Computed values

SiCl4 on a-SiO2 with 2.1 OSiMe3 and 2.1 OH per nm², coverage 0.69 × 10¹⁴ cm⁻², molecular state
functional: HSE06-D3//r2SCAN+rVV10
remark: not checked against measurements; one small patch, and a learned potential made the glass
energy of adsorption, negative when adsorption is favorable: -0.56 eV